When the reaction O-H* + TiCp(OMe)3 → O-Ti(C5H5)(OMe)2* + MeOH (first ligand exchange) on (101) face of α-cristobalite (SiO₂) bearing 4.9 single silanols (≡Si–OH) per square nanometre (1.63 nm² supercell) is calculated with transition-state theory on r2SCAN+rVV10 (remark: this method missed its lab check on barriers), the log10 of the rate constant (s⁻¹) for reaction from the adsorbed state at 100 °C is 6.2, the log10 of the rate constant (s⁻¹) for reaction from the adsorbed state at 200 °C is 7.3, the log10 of the rate constant (s⁻¹) for reaction from the adsorbed state at 300 °C is 8.0 and the log10 of the rate constant (s⁻¹) for reaction from the adsorbed state at 400 °C is 8.5.